Calculated properties

ωB97X-D3(BJ) predicts that gaseous TaF4(OiPr) (name: tetrafluoro(isopropoxo)tantalum) has a shortest Ta-F distance (center to ligand) of 1.877 Å, a longest Ta-F distance (center to ligand) of 1.893 Å, a Ta-O distance of 1.820 Å, a smallest F-Ta-F angle of 86 degrees, a largest F-Ta-F angle of 161 degrees and a smallest F-Ta-O angle of 99 degrees.
ωB97X-D3(BJ) gives gaseous TaF4Cl⁻ (doublet, anion of: chlorotetrafluorotantalum) a shortest Ta-F distance (center to ligand) of 1.899 Å, a longest Ta-F distance (center to ligand) of 1.977 Å, a Ta-Cl distance of 2.450 Å, a smallest Cl-Ta-F angle of 89 degrees, a largest Cl-Ta-F angle of 177 degrees and a smallest F-Ta-F angle of 88 degrees.
ωB97X-D3(BJ) predicts that gaseous TaF5(CO)⁻ (doublet, anion of: carbonylpentafluorotantalum) has a shortest Ta-F distance (center to ligand) of 1.915 Å, a longest Ta-F distance (center to ligand) of 1.947 Å, a Ta-C distance of 2.188 Å, a smallest C-Ta-F angle of 81 degrees, a largest C-Ta-F angle of 180 degrees and a smallest F-Ta-F angle of 85 degrees.